Calculated properties

compound  case  theory  remark  mean length of the stretching bonds [Å]
GaN(0001), with OH on three in four of the top Ga atoms and H2O on the rest  band of the Ga-O stretch of OH bonded to Ga (mixed with the torsion of OH bonded to Ga; 10 modes per cell), 1.0 nm² cell  rev-vdW-DF2  the slab has an unscreened polarization field  1.865